Simulation summary

Ga vacancy with added 2 H near the interface of amorphous SiO2 on amorphous InGaZnO4 (model 2), a-InGaZnO4 side of interface 1, d = 2.4 Å
functional: r2SCAN
remark: one site in one model; a metastable level in HSE06; includes a wider rearrangement of the stack; the same calculation in HSE06 missed its lab check
trap energy E_T − E_V for the 0/-1 transition, with respect to the a-InGaZnO4 valence band: 0.16 eV